First-principles data

crystal & system & method & remark & result \\
\hline
amorphous In-Ga oxide (In:Ga = 1:2) & O atom (of a hydroxyl; neighbours Ga at 2.09 Å (which has 5 O), In at 2.23 Å (5 O), In at 2.35 Å (6 O); H at 1.007 Å; 1.01 Å from the defect) at interstitial H (charge +1; as a hydroxyl; nearest metals Ga at 2.3 Å, In at 2.4 Å, In at 2.6 Å, Ga at 2.7 Å and In at 2.9 Å) & r²SCAN ΔSCF & a learned potential made the glass; without the cell's charged background, about 0.2 eV higher per unit of positive charge & ΔE_B(O 1s) with respect to the pristine-film O average 0.61 eV \\
alpha-quartz GeO₂ & (Al_Ge + F_O) complex, charge 0, atom: O with 1 Al at 1.70 Å and 1 Ge at 1.72 Å, 1.7 Å from the defect & PBEsol ΔSCF on r²SCAN geometries & such values missed their lab check & binding-energy shift of the O 1s photoemission peak from its position in the defect-free material -0.75 eV \\
amorphous oxide of In and Ga in the atomic ratio 1:1 & O atom (neighbours Ga at 1.85 Å (which has 5 O), In at 2.19 Å (3 O), In at 2.27 Å (5 O), In at 2.33 Å (6 O); 2.75 Å from the defect) at an O vacancy holding one H (charge +1; as H on metal; the missing O was bonded to 3 In and 1 Ga; nearest metals In at 2.5 Å, In at 2.5 Å, In at 2.7 Å, Ga at 2.7 Å and In at 3.0 Å) & HSE06 ΔSCF on r²SCAN geometries & not checked against measurements; a learned potential made the glass; includes a lasting rearrangement of the glass; without the cell's charged background, about 0.2 eV higher per unit of positive charge & ΔE_B(O 1s) with respect to the pristine-film O average 0.42 eV \\
amorphous ZrO₂/amorphous SiO₂ heterostructure & O atom (bonded to 3 Zr at 1.96 to 2.18 Å; 3.3 Å from the defect's centre; 1.5 Å into the amorphous ZrO2 from the interface) at an O vacancy (charge +1; spin moment 1 μB; 2.8 Å into the amorphous ZrO2 from the interface) in a stack & r²SCAN ΔSCF on HSE06 geometries & atoms' shifts narrowly missed their lab check; one small model of the interface; the mean of any spin-split line; includes a wider rearrangement of the stack; atoms move off their sites & O 1s binding energy shift relative to the average inside the defect-free amorphous ZrO₂ 0.22 eV \\